DFT results

Task: estimate the DFT-PBEsol result for Nb₃S₄ (P6₃/m, No. 176) (r2SCAN-optimized geometry).
Answer: ρλ along the a axis at constant λ 84.6 ×10⁻¹⁶ Ω m², ρ₀λ product along c (constant mean free path approximation) 17.4 ×10⁻¹⁶ Ω m² and ρ_0λ from the directionally averaged conductivity in the constant-mean-free-path approximation 37.0 ×10⁻¹⁶ Ω m²

Q: What does transition-state theory on optB88-vdW//r²SCAN+rVV10 give for the reaction [C6H5N]H* + Hf(NMe2)4 → [C6H5N]Hf(NMe2)3* + HNMe2 (Hf(NMe2)4 = tetrakis(dimethylamido)hafnium) at a full inhibitor layer of aniline (bound by aniline + OH* → C6H6N* + H2O; 4.5 per nm²) on amorphous Al₂O₃ with 7.2×10¹⁴ OH/cm² (A = 1.11 nm², P = 10 Pa) (remark: not checked against measurements; from a constrained structure, not a true saddle; one patch of a glass that a learned potential made; the slab has a lower form; with estimated vibrations)?
A: The Arrhenius activation energy for reaction from the adsorbed state (250 °C) is 5.22 eV, the decadic logarithm of the rate coefficient in s⁻¹ for reaction out of the adsorbed state at 250 °C is -40.4 and the log10 of the reactive uptake coefficient at 250 °C is -51.5.

Q: What does DFT-PBEsol give for wurtzite Ga₀.₇₅Sc₀.₂₅N containing 2.08 at.% gadolinium relative to total cations (zero pressure, one Ga₃₅Sc₁₂GdN₄₈ SQS) (remark: not checked against measurements)?
A: The electromechanical coupling coefficient k_t² is 7.5 %.

Q: What does transition-state theory on rev-vdW-DF2//r²SCAN+rVV10 give for the etch step CF4(g) → CF3 (on 1 O) + F (on 1 Zr) (CF4 breaking its C-F bond) on bare monoclinic ZrO2(-111) (1.33 nm² cell) (remark: not checked against measurements)?
A: The log10 of the reaction rate per free site (s⁻¹) from the gas at 1 Torr and 25 °C is -26.3, the log10 of the reaction rate per free site (s⁻¹) from the gas at 1 Torr and 250 °C is -14.0, the log10 of the reaction rate per free site (s⁻¹) from the gas at 1 Torr and 600 °C is -7.3, the log10 of the first-order rate constant in s⁻¹ for reaction of the adsorbed reactant at 25 °C is -19.4 and the log10 of the first-order rate constant in s⁻¹ for reaction of the adsorbed reactant at 250 °C is -5.9.

Task: estimate the ωB97M-V/SMD//B3LYP-D4 result for the first intermediate in the aqueous cleavage of the Si-Ge bond of SiH2(OH)-GeH3 (a cluster model of SiGe) by F⁻ (3 further explicit waters, etchant at 1 mol/L, associative path; at this point: adduct).
Answer: Wiberg bond index of the Si–Ge bond to the leaving group 0.92, central Si atomic charge (IAO) 0.96 e, leaving Ge atom charge (IAO) 0.12 e and Wiberg bond index of the newly formed Si–F bond 0.35

Task: estimate the DFT-r2SCAN result for Si–vacancy pair on the Y sublattice in YSi (Cmcm, No. 63) (remark: not checked against measurements; a lower path may exist).
Answer: activation volume of migration along the c axis 5.0 Å^3, effective attempt frequency from the Vineyard formula, c direction 15 THz and unstable-mode frequency (magnitude) at the saddle point for diffusion along [001] 1.5 THz

Q: What does scalar-relativistic Hartree-Fock give for an isolated pair of neutral Zn and As atoms (lowest electronic state found, relative to the separate atoms) (remark: not checked against measurements)?
A: The V(r = 2 Å) is 1.735 eV, the V(r = 2.2 Å) is 0.646 eV and the V(r = 2.4 Å) is 0.244 eV.

Task: estimate the r²SCAN+rVV10 result for a slab model of the orthorhombic Pca21 HfO₂ (111) surface (free-standing, 3 cation layers) (c as the polar axis, uptake of 4 H₂O per surface plus transfer of 1 H⁺ from the positive to the negative surface, cell area 45 Å²) (remark: not checked against measurements; some molecules are loosely bound and turn easily; sensitive to the arrangement of H).
Answer: vacuum level difference between the polar faces (positive minus negative) 0.87 eV and ionization potential change ΔI compared with the bare slab (bulk valence band top to vacuum level, both faces averaged) -1.67 eV

Q: What does scalar-relativistic Hartree-Fock give for a free pair of neutral oxygen and palladium atoms (most stable electronic state found, E = 0 for the dissociated atoms) (remark: not checked against measurements)?
A: The V(r = 0.5 Å) is 741.4 eV, the V(r = 0.6 Å) is 399.1 eV, the V(r = 0.7 Å) is 219.9 eV, the V(r = 0.8 Å) is 126.5 eV, the V(r = 0.9 Å) is 75.52 eV and the V(r = 1 Å) is 45.58 eV.

Task: estimate the r²SCAN + Boltzmann transport result for Ti-terminated L10 TiAl(001) with a flat, clean surface ((1×1) slab) (remark: this method missed its lab check on pure metals; a lower electronic state was found but not used).
Answer: drift-momentum loss fraction 1 − p on electron scattering (specular = 0) 0.019, surface-scattering contribution to the resistivity–thickness product per surface, thick-film limit 0.23 μΩ cm nm, non-specularity 1 − p of electron scattering, unrelaxed geometry (0 if specular) 0.024 and thickness-normalized surface resistivity contribution, Δρ·t per surface, thick film, hypothetical perfectly diffuse surface 12.13 μΩ cm nm

Task: estimate the B2GP-PLYP-D3(BJ)//ωB97X-D3(BJ) result for gaseous TiF4(NHMe2) (name: (dimethylamine)tetrafluorotitanium) (remark: not checked against measurements).
Answer: vertical ionization potential 11.12 eV, adiabatic ionization energy (cation is a weakly bound complex of fragments) 8.83 eV, vertical electron affinity EA_v 0.17 eV, adiabatic electron affinity 1.08 eV and vertical photodetachment energy of the anion 1.89 eV

Task: estimate the LAK result for SrPb₃ (Pm3̄m, No. 221) (r2SCAN-optimized geometry) (remark: the lattice has imaginary phonons at 295 K in one or more functionals).
Answer: product of bulk resistivity and electron mean free path, ρ₀λ, for constant mean free path 26.8 ×10⁻¹⁶ Ω m²

Task: estimate the r²SCAN ΔSCF result for an O atom (neighbours In at 2.05 Å (which has 4 O), In at 2.06 Å (6 O), In at 2.07 Å (6 O); 2.53 Å from the defect) at interstitial H (charge -1; as H on metal; nearest metals Zn at 1.6 Å, In at 1.9 Å, In at 2.9 Å, Zn at 3.1 Å and In at 3.5 Å) in a-InZnO (In:Zn = 5:1) (remark: not checked against measurements; a learned potential made the glass; usually not the lowest form at this charge; without the cell's charged background, about 0.2 eV higher per unit of positive charge).
Answer: O 1s chemical shift in binding energy, referenced to the average of all O sites in the defect-free film -0.49 eV

Task: estimate the r²SCAN-D4//PBE0-D3(BJ) result for the gas-phase reaction InMe(NH2)2 → In(NH2)2 + Me (remark: not checked against measurements).
Answer: bond dissociation enthalpy (BDE) at 298 K 236.0 kJ mol⁻¹

Q: What does r²SCAN with a full core hole give for an O atom (neighbours Ga at 1.82 Å (which has 4 O), Zn at 1.88 Å (4 O), Zn at 2.01 Å (4 O), Ga at 2.22 Å (5 O); 3.53 Å from the defect) at an O vacancy (charge +2; the missing O was bonded to 2 In and 2 Zn; nearest metals Zn at 1.8 Å, Zn at 2.1 Å, In at 2.3 Å, In at 2.7 Å and Ga at 3.3 Å) in a-In–Ga–Zn–O with cation ratio In:Ga:Zn = 2:1:1 (convolved with a 1 eV broadening function, energies calibrated on the observed peak of ZnO) (remark: such values missed their lab check; a learned potential made the glass; includes a lasting rearrangement of the glass)?
A: The oxygen K-edge XAS onset (0.25 Mb cross-section threshold) is 532.82 eV, the O K-edge absorption centroid position in the 528–548 eV window is 538.85 eV, the O K-edge XAS peak position (1st of 3 peaks) is 535.7 eV, the energy position of oxygen K-edge XANES peak 2 of 3 is 537.3 eV and the O K-edge photoabsorption peak location (no. 3 of 3) is 544.5 eV.

Q: What does r²SCAN-D4//ωB97X-D3(BJ) give for the gas-phase dissociative ionization e⁻ + AsHMe → AsMe + H⁺ + 2 e⁻ (remark: not checked against measurements)?
A: The thermodynamic energy threshold E_thr at 0 K is 16.48 eV.

Q: What does scalar-relativistic MP2 give for a free pair of neutral manganese and iridium atoms (lowest electronic state found, classical scattering, repulsive part of the potential, vs. center-of-mass energy) (remark: not checked against measurements; less sure, as one determinant describes the pair poorly; far from CCSD(T), as second order isn't enough)?
A: The σ_m at 100 eV is 3.99 Å².

Task: estimate the DFT-r2SCAN result for an Al-on-Ta substitution (Al_{Ta}) in Ta₂N (P3̄1m, No. 162) (remark: not checked against measurements).
Answer: Al impurity formation energy, referenced to bulk Al and bulk Ta 1.38 eV

Task: estimate the rev-vdW-DF2//r²SCAN+rVV10 result for the reaction [C2H3O2]* + Ru(EtCp)(dmpd) → dmpd* + [C2H3O2]Ru(EtCp) (Ru(EtCp)(dmpd) = (2,4-dimethylpentadienyl)(ethylcyclopentadienyl)ruthenium) at a full inhibitor layer of acetic acid (bound by AcOH + OH* → C2H3O2* + H2O; 0.7 per nm²) on methylated amorphous SiO₂ with 2.8 Si-CH₃/nm² and 1.4 OH/nm² (model of SiOCH) (lateral cell area: 1.45 nm²) (remark: not checked against measurements; a higher saddle may lie on the way; from a constrained structure, not a true saddle; one patch of a glass that a learned potential made; the slab may have a lower form).
Answer: energy of the transition state with respect to the separated reactants 3.44 eV and activation barrier from the adsorbed state 4.06 eV

Q: What does TASK on r²SCAN geometries give for ZnO (P63mc) with Al on 1.39% of the Zn sites (5.9×10²⁰ cm⁻³) (periodic array of neutral dopants, at the undoped r2SCAN lattice, no spin-orbit coupling) (remark: not checked against measurements)?
A: The penetration of the Fermi level into the rigid conduction band of the undoped host filled with as many electrons is 0.789 eV and the DOS at the Fermi level in the rigid-band approximation (undoped host, same electron density) is 1.4e+21 per eV per cm³.

Q: What does DD-r²SCAN give for the vacancy-H pair (V_{Zn}–Hᵢ) in wurtzite ZnO (P6₃mc, No. 186) (lowest-energy configuration for each charge state) (remark: not checked against measurements)?
A: The Ω_rel at q = 0 is 1.7 Å^3, the dE_f/dε for biaxial strain in the (001) plane, tension positive, q = 0 is -17 meV/%, the strain sensitivity of the defect formation energy under [100] uniaxial tensile stress, signed minimum over orientations (q = 0) is -15 meV/% and the maximum ∂E_form/∂ε over orientations, uniaxial tension along [100] with lateral relaxation, charge state 0 is 4 meV/%.

Task: estimate the DD-PBE0 on HSE06 geometries result for a C-on-Si substitution (C_{Si}) in β-Si₃N₄ (charge +1, spin 1/2, about Cs symmetry, nucleus: Si with 4 N at 1.73 to 1.75 Å, 3.35 Å from the atom with the most spin, mean of 2 alike) (remark: the isotropic part lacks core polarization).
Answer: A_iso(²⁹Si) 2.68 MHz and b(²⁹Si) (A∥ = a + 2b) -0.60 MHz

Q: What does HSE06-D3(BJ)//r²SCAN+rVV10 give for the reaction GeCl4(g) → GeCl3* + Cl* (dissociative adsorption) at two neighbouring rebonded atoms at a step's foot (bare Si and bare Si) on otherwise H-covered Si(001)-2×1 with rebonded SB steps (4.73 nm² cell) (remark: not checked against measurements)?
A: The pre-reaction adsorption energy, negative when bound is -0.59 eV and the reaction energy from separated reactants to product is -3.62 eV.

Q: What does r²SCAN with semicore states give for an O atom (bonded to 2 Ga and 2 Zn at 1.89 to 2.11 Å) in a-In–Ga–Zn–O with cation ratio In:Ga:Zn = 1:3:6 (pristine structure from quench run 1) (remark: such values missed their lab check; a learned potential made the glass)?
A: The ¹⁷O quadrupole coupling constant (C_Q) is -2.61 MHz.